crystal & space group & system & functional & remark & calculated VBM–CBM gap [eV] \\
\hline
PtSSe & C2/m, monoclinic & - & HSE06+D3 & - & 0.63 \\
Mo3Nb3Si2 & R32, rhombohedral & - & TASK & - & 0.00 \\
Ni6MgP4 & P-6m2, hexagonal & - & PBEsol+DMFT & - & 0.00 \\
Hg6Mg4Te3S5Se2 & C2, monoclinic & - & DFT-r2SCAN & - & 0.63 \\
Cu2NiTi & - & (010) surface slab, ≈8-Å-thick layer with the outermost Cu substituted by Ag, indices in the ordered crystal's lattice basis & DFT-HSE06 & - & 0.00 \\
ZnSb2(1 0 0) slab & P43212, tetragonal & thickness t = 8.9 Å & HSE12s & - & 1.35 \\
SnTiHf2S8 & C2/m, monoclinic & 2D slab, number of layers: 2 & HSE06+D3(BJ) & - & 1.41 \\
MgGe2O5 & C2/c, monoclinic & - & DFT-r2SCAN & - & 3.09 \\
Pd2HfSi2 & I4/mmm, tetragonal & - & DFT-HSE06 & - & 0.00 \\
GaPt2Mg4Ge(11-20) slab & P-6m2, hexagonal & thickness t = 8.7 Å & DFT-HSE06 & - & 0.00 \\
MgHgCdO3 & Cc, monoclinic & - & DFT-HSE06 & - & 1.53 \\
FeCa2N2 & C2/m, monoclinic & - & DFT-PBEsol & not the ground state & 0.00 \\